Calculated properties

| Compound | Symmetry | System | Functional | Remark | Result |
|---|---|---|---|---|---|
| an isolated pair of neutral Xe and Au atoms | - | lowest electronic state found, positive if the Au end is positive | scalar-relativistic r²SCAN | - | dipole moment (2.6 Å apart) -2.44 D; dipole moment (2.8 Å apart) -2.08 D |
| OH-terminated amorphous InGaZnO4 (6.9 OH nm⁻²) | - | C atom (bonded to 3 H and Al; C-Al 2.00 Å; one of 2 alike) of intact adsorbed AlMe3, at a coverage of 0.86/nm² | r²SCAN on r²SCAN+rVV10 geometries | one small patch, and a learned potential made the glass; the surface is metastable, as it has a lower form; at best metastable, as a reacted form is lower | Bader charge of C (ground state) -0.66 e; Bader charge of C (with the core hole, counting its charge) -1.31 e; adsorbate's gain of Bader electrons with the core hole (which overstates the charge transfer) 0.10 |
| clean Ru(0001) surface | - | reaction Ru(chd)(CO)3 → C9H7O3Ru* + H* (by C-H scission; Ru(chd)(CO)3 = tricarbonyl(1,3-cyclohexadiene)ruthenium) at a full inhibitor layer of butylphosphonic acid (bound by BuPO3H2 → PC4H10O3* + ½ H2; 5.7 per nm²), less one molecule per cell,, supercell area of 1.57 nm² | r²SCAN+rVV10 | the reference layer relaxed to a lower form | Bader charge of the reacting C atom at the transition state -0.10 e; Bader charge of the reacting H atom at the transition state -0.10 e |
| amorphous HfO2 with 6.7 OH per nm² | - | full inhibitor layer of (tert-butyl)(dimethylamino)dimethylsilane (bound by SiMe2(tBu)(NMe2) + H* → SiC6H15* + C2H7N), 1.19 nm² cell, 1.7 molecules per nm² | HSE06-D3(BJ)//r²SCAN+rVV10 | r2SCAN+rVV10 missed its lab check on layers' densities and losses; one patch of a glass that a learned potential made; this layer may not form | mean reaction energy per molecule -1.30 eV; reaction energy of putting back the most weakly held molecule -1.44 eV |
| α-cristobalite SiO2(101) with 4.9 single silanols per nm² | - | reaction O-Si(nPr)Cl2* + H2O + H2O → O-Si(nPr)Cl(OH)* + HCl + H2O (co-reactant's ligand exchange; following O-H* + Si(nPr)Cl3 → O-Si(nPr)Cl2* + HCl; the grafted Si is bonded to one O of the surface), 1.63 nm² cell | transition-state theory on HSE06-D3(BJ)//r²SCAN+rVV10 | r2SCAN+rVV10 missed its lab check on barriers; a higher saddle may lie on the way; a lower path may exist | log10 of the rate constant of crossing the barrier in s⁻¹ (from the adsorbed state, 100 °C) 1.0; log10 of the rate constant of crossing the barrier in s⁻¹ (from the adsorbed state, 200 °C) 3.7; log10 of the rate constant of crossing the barrier in s⁻¹ (from the adsorbed state, 300 °C) 5.4; log10 of the rate constant of crossing the barrier in s⁻¹ (from the adsorbed state, 400 °C) 6.7 |
| clean (001) surface of C54-TiSi2 | - | MoO2Cl2 adsorbed on a full inhibitor layer of aniline (bound by aniline → C6H6N* + H*; 4.5 per nm²), less one molecule per cell,, 1.57 nm² supercell, gas pressure 10 Pa | transition-state theory on optB88-vdW//r²SCAN+rVV10 | not checked against measurements; the slab has a lower form; with estimated vibrations | log10 of the equilibrium fractional coverage by the intact molecule, ignoring reactions (400 °C) -6.5 |
| the gas-phase reaction GaH2Ph → GaH + C6H6 | - | - | ωB97M(2)//PBE0-D3(BJ) | not checked against measurements | reaction enthalpy at 298 K 64.6 kJ/mol |
| β-Si3N4(0001) with 6.0 F and 6.0 NH per nm² | - | band of the Si-F stretch of F bonded to Si (mixed with the motion of the slab's own bonds; 9 modes per cell), 1.5 nm² cell | rev-vdW-DF2 | not checked against measurements | infrared intensity (per cell, field normal to the surface) 270 km/mol |
| bare Ir(111) | - | I atom (in I2Ti; bonded to Ti, and to Ir of the surface; one of 2 alike) of reacted TiI4 (split into I2Ti (on Ir) and 2 × I (on Ir)), coverage 0.98 per nm² | r²SCAN+rVV10 | other products may be lower | bond length I-Ti 2.71 Å; bond length I-Ir (to the surface) 2.79 Å; height above the adsorbate-free surface's top heavy atom 2.9 Å |
| gas-phase reaction MoO2Br2 + HOSiH2OSiH2OH → MoO(OSiH2OSiH2OH)(OH)Br2 | - | second reactant: a molecular model of a pair of neighbouring silanols; surface modeled: silica | r²SCAN-D4//ωB97X-D3(BJ) | not checked against measurements; the new group bends back onto the metal, which a surface may not allow | reaction enthalpy at 298 K -50.8 kJ/mol |
| fcc-Al(111)/rs-TaN(111)/fcc-Al(111) with an Ta-terminated, 7-atomic-layer TaN film | - | layers given from bottom to top, coincidence supercell of 16:13:16 surface cells, strain ≤ 0.5%, close-packed directions rotated by 14° then 14° from one crystal to the next, both leads in the same orientation | r²SCAN + Landauer transport | this method missed its lab check on sharp joins of pure metals; an idealized interface; a lower structure may exist | specific resistance 3.02 fΩ m²; mean electron reflection probability 81.0 %; Landauer conductance per area 0.2680 ×10¹⁵ S/m² |
| As1 Pb2 Pd3 | No. 36 | r2SCAN-optimized geometry, lattice parameters a > b > c | r²SCAN | - | ballistic conductance per area (across the (001) plane) 0.318 ×10¹⁵ S/m²; ballistic conductance per area (across the (100) plane) 0.281 ×10¹⁵ S/m²; ballistic conductance per area (across the (010) plane) 0.305 ×10¹⁵ S/m²; ballistic conductance per area (across the (110) plane) 0.314 ×10¹⁵ S/m²; ballistic conductance per area (across the (101) plane) 0.312 ×10¹⁵ S/m²; ballistic conductance per area (across the (011) plane) 0.321 ×10¹⁵ S/m² |
| amorphous HfO2 layer between (001)-oriented TiN electrodes with an additional 5.2 oxygen atoms per square nanometre | - | O atom (bonded to 1 Mg at 1.91 Å and 2 Hf at 2.00 to 2.04 Å; bonded to the added Mg; 4.2 Å into the amorphous HfO2 from the electrode's outer plane) at Mg on Hf's site (3.1 Å into the amorphous HfO2 from the electrode's outer plane) in a stack | PBEsol ΔSCF on r²SCAN geometries | atoms' shifts narrowly missed their lab check; one small model of the interface; the stack has a lower, rebuilt form; the shift's zero is unsure by a few tenths of an eV | core-level O 1s binding-energy shift (relative to the mean line 3 to 5.5 Å from the metal in the amorphous HfO2 without the defect) -0.85 eV; initial-state part of the O 1s shift (relative to the mean line 3 to 5.5 Å from the metal in the amorphous HfO2 without the defect) -1.03 eV; final-state (screening) part of the O 1s shift (relative to the mean line 3 to 5.5 Å from the metal in the amorphous HfO2 without the defect) 0.18 eV |
| the gas-phase reaction TeHPh → Te + C6H6 | - | - | transition-state theory on PBE0-D3(BJ) | not checked against measurements; the products need a change of spin | log10 of the high-pressure rate constant in s⁻¹ (200 °C) -1.3; log10 of the high-pressure rate constant in s⁻¹ (300 °C) 1.2; log10 of the high-pressure rate constant in s⁻¹ (400 °C) 2.9 |
| an isolated pair of neutral V and Co atoms | - | lowest electronic state found, head-on collision, by centre-of-mass energy | scalar-relativistic Hartree-Fock | not checked against measurements | distance of closest approach (at 10 eV) 1.521 Å; distance of closest approach (at 30 eV) 1.166 Å; distance of closest approach (at 100 eV) 0.905 Å; distance of closest approach (at 300 eV) 0.696 Å; distance of closest approach (at 1000 eV) 0.511 Å; distance of closest approach (at 3000 eV) 0.3498 Å |
| a (111) superlattice of perovskite SrTiO3 and CaZrO3 | - | 3 and 1 cation planes in turn, stress-free, space group R3 | r²SCAN+rVV10 | not checked against measurements | mean bond length of Sr 2.717 Å; shortest bond of Sr 2.526 Å; effective coordination number of Sr 10.4; largest displacement of Sr from its ideal site 0.15 Å; mean bond length of Ca 2.442 Å; shortest bond of Ca 2.381 Å |
| V_O–H complex near the a-HfO2/a-SiO2 interface | - | within non-crystalline HfO2, 0.3 Å from interface no. 1 | HISS | one site in one model; shallow levels aren't counted; the passivant doesn't stay bonded at the defect; includes a wider rearrangement of the stack; its depth differs with its charge | stable charge with the Fermi level at the VBM of amorphous HfO2 3 e; stable charge with the Fermi level at the CBM of amorphous HfO2 -1 e |
| Ga1 P1 | - | Ga monovacancy neighboring a P monovacancy (V_Ga–V_P), energetically preferred configuration in each charge state | HSE06 | not checked against measurements | change in formation energy at a hydrostatic volume change of -1.5% (charge 0) 0 meV; change in formation energy at a hydrostatic volume change of +1.5% (charge 0) -22 meV; change in formation energy at -2% biaxial strain in the (001) plane in the most favourable orientation (charge 0) -67 meV; change in formation energy at +2% biaxial strain in the (001) plane in the most favourable orientation (charge 0) -92 meV; change in formation energy at -1% strain under uniaxial stress along [110] in the most favourable orientation (charge 0) -21 meV; change in formation energy at +1% strain under uniaxial stress along [110] in the most favourable orientation (charge 0) -31 meV |
| Si | - | substitutional As atom neighboring a substitutional C atom (As_Si–C_Si), net spin moment: 0 μB for charge +1, 1 μB for charge 0 | DD-r²SCAN | the pair isn't bound at some charges | mass-weighted displacement ΔQ between the charge states (+1/0) 3.54 amu^½ Å; largest displacement of an atom between the charge states (+1/0) 0.53 Å |
| amorphous Al2O3 with 7.2 OH per nm² | - | reaction OH* + BuCCH → C6H9* + H2O (BuCCH = 1-hexyne), 1.11 nm² cell, gas at 10 Pa | transition-state theory on ωB97M-V//r²SCAN+rVV10 | r2SCAN+rVV10 missed its lab check on sticking probabilities; includes a surface proton's move; one patch of a glass that a learned potential made; the slab has a lower form | Arrhenius activation energy of the reaction from the adsorbed state (250 °C) 1.21 eV; log10 of the rate constant of the reaction from the adsorbed state in s⁻¹ (250 °C) -0.5 |
| Ca-Hf codoped zincblende Al0.67Sc0.33N with 2.08% and 2.08% of the cations replaced, respectively | - | stress-free, Al30Sc16HfCaN48 SQS supercell, one configuration | HSE06 on r²SCAN+rVV10 geometries | not checked against measurements | highest filled level relative to the wurtzite phase's (aligned at the anions) 0.33 eV; lowest empty level relative to the wurtzite phase's (aligned at the anions) -0.84 eV |
| wurtzite Al0.75Sc0.25N with B on 4.17% of the cation sites | - | stress-free, one quasi-random Al34Sc12B2N48 cell, uniform polarization reversal through the layered hexagonal structure | r²SCAN+rVV10 | - | spontaneous polarization (half the charge switched along c) 117.2 μC/cm²; mean travel of the anions relative to the cations 1.069 Å; effective charge of an anion over its travel -3.01 e |
| gaseous GeCl3(OMe)⁻ | - | doublet, anion of: trichloro(methoxy)germane | ωB97X-D3(BJ) | - | highest Hirshfeld spin population on one Cl atom 0.23; Hirshfeld spin population on the methoxo ligand 0.04 |
| thermal ALD of Co on Co(0001) from Co(CO)3(NO), then H2O | - | doses: 10 Pa for 2 s then 100 Pa for 10 s, with 5 s purges | a mean-field microkinetic model on optB88-vdW//rev-vdW-DF2 (worse than guessing on published processes) | this model missed its lab check; the model has no sink for the precursor's carbon, so any that stays limits growth; unlimited, CVD-like growth from an endless supply of gas, with solid CoN (which is unstable to its elements at 300 °C, and so stands for an impure film) favoured; the precursor alone deposits more if its residues can form a compound | net Co growth per cycle (400 °C) 1600 atoms/nm² |
| bond scission in a free Cr(PF3)3 molecule to form Cr(PF3)2 and PF3 | - | - | r²SCAN-D4//ωB97X-D3(BJ) | not checked against measurements; a ground state's spin is unsure | bond dissociation energy at 0 K 1.32 eV |
| intermediate in the gas-phase exchange of ligands between Ga(C2H5)3 and AlCl3 to give Ga(C2H5)2Cl and Al(C2H5)Cl2 | - | spin singlet, original and newly formed bonds coexisting | PBE0-D3(BJ)//ωB97X-D3(BJ) | not checked against measurements | enthalpy at 298 K relative to the separated reactants -102.5 kJ/mol |
| amorphous 2:1:1 indium-gallium-zinc oxide | - | O atom (of a hydroxyl; neighbours Zn at 2.06 Å (which has 5 O), Ga at 2.08 Å (5 O), In at 2.12 Å (6 O); H at 0.997 Å; 1.0 Å from the defect) at interstitial H (charge +1; as a hydroxyl; nearest metals Zn at 2.5 Å, Ga at 2.5 Å, In at 2.6 Å, Ga at 2.7 Å and In at 2.8 Å) | HSE06 on r²SCAN geometries | such values missed their lab check; a learned potential made the glass | quadrupole coupling C_Q of ¹⁷O -4.34 MHz; field-gradient asymmetry η 0.22 |
| GaAl7N8 | Cm | Ru on Al's site, an ordered alloy, on the 4b site with 4 N neighbours at a mean 1.89 Å | r²SCAN | the spin is unsure | local moment on the Ru atom (charge +2, in its PAW sphere) 0.65 μB; local moment on the Ru atom (charge 0, in its PAW sphere) 0.68 μB; local moment on the Ru atom (charge -2, in its PAW sphere) 2.15 μB |
| Al adatom on Al/Cu-terminated θ-CuAl2(101) | - | most stable of the surface-atom displacements tried in the original surface cell | PBEsol + transition-state theory with r²SCAN vibrations | the same calculation in r2SCAN missed its lab check on pure metals' adatoms; this form of the face wouldn't be stable in equilibrium; the path runs obliquely to this direction | log10 of the defect's own diffusion coefficient in cm²/s at 300 °C (along [-1-11]) -6.2; log10 of the surface mass-transport diffusivity δD in cm³/s at 100 °C (along [-1-11], stoichiometric crystal) -24.7; log10 of the surface mass-transport diffusivity δD in cm³/s at 300 °C (along [-1-11], stoichiometric crystal) -19.0; log10 of the surface mass-transport diffusivity δD in cm³/s at 400 °C (along [-1-11], stoichiometric crystal) -17.4 |
| amorphous 1:2:1 indium-gallium-zinc oxide | - | O atom (bonded to 2 In and 1 Ga; to 1 In, 1 Ga and 1 Zn without the defect; 2.47 Å from the defect) at interstitial H (charge -1; as a hydroxyl; nearest metals In at 2.6 Å, Ga at 2.6 Å, In at 2.6 Å, Ga at 2.9 Å and Ga at 3.3 Å) | r²SCAN | such values missed their lab check; a learned potential made the glass; metals trap two of the electrons, and in HSE06 such forms are almost never as stable as charge +1; includes a lasting rearrangement of the glass | quadrupole coupling C_Q of ¹⁷O -3.43 MHz; field-gradient asymmetry η 0.82 |
| polar orthorhombic (space group No. 29) ZrO2 co-substituted with Gd (6.25% of cation sites) and Sc (6.25% of cation sites) plus compensating O-site vacancies (3.12% of O sites) | - | zero stress, single Zr28Gd2Sc2O62 SQS, homogeneous polarization switching via Pbcm, O ions crossing the cation planes | r²SCAN+rVV10 | this method missed its lab check; a more distorted form of the stress-free polar phase is lower; real films switch at far lower fields | intrinsic coercive field from the path's steepest slope (forward) 16.3 MV/cm; intrinsic coercive field from the path's steepest slope (backward) 17.0 MV/cm |
| outward diffusion of N at the Mo(110) surface | - | the most weakly bound atom of an adsorbed layer of 10.7 N atoms/nm² (6 per cell), with the others left on the surface, from its most stable site 2.15 to 4.3 Å deep to that up to 2.15 Å deep | rev-vdW-DF2 + harmonic transition-state theory | not checked against measurements; a whole plane shifted sideways, so it may depend on the slab's size | log10 of the rate constant in s⁻¹ (200 °C) 1.2; log10 of the rate constant in s⁻¹ (300 °C) 3.3; log10 of the rate constant in s⁻¹ (400 °C) 4.7 |